{"compound": "substitutional Al on the Hf site in the Mo(110)/m-HfO2(010)/Mo(110) metal–insulator–metal stack", "system": "interface #1, 2.9 Å from the electrode's outermost atomic layer, first shell of 1 Mo and 5 O, 9.4×10¹³/cm²", "method": "hybrid DFT (HSE06)", "remark": "one site in one model; includes another atom's leaving its site; only its sign was checked against measurements", "electron barrier shift (positive for an increase in effective work function) [eV]": -0.02}
{"compound": "Cu (111), bare", "system": "ethanethiol adsorbed, supercell area of 0.88 nm²", "method": "r²SCAN+rVV10", "d(S_ads–Cu_surf), shortest [Å]": 2.34, "net charge of the adsorbed molecule by Bader charge analysis [e]": 0.08}